Simulation summary

We ran r2SCAN on Co4Cu5 (space group I4/mmm) and found that its magnetic moment is 0.83 μ_B/atom.